First-principles data

Formula; Symmetry; Method; Remark; ΔH_mix relative to BaAl₂Te₄ (P4/nbm) and BaGa₂Te₄ (P4/nbm) [meV per atom]
Ba₂Al₃GaTe₈; P-42m; r2SCAN+rVV10; doubtful: it includes the strain energy of another functional's geometry; -0.172
Ba₂AlGa₃Te₈; P-42m; r2SCAN+rVV10; doubtful: it includes the strain energy of another functional's geometry; -0.260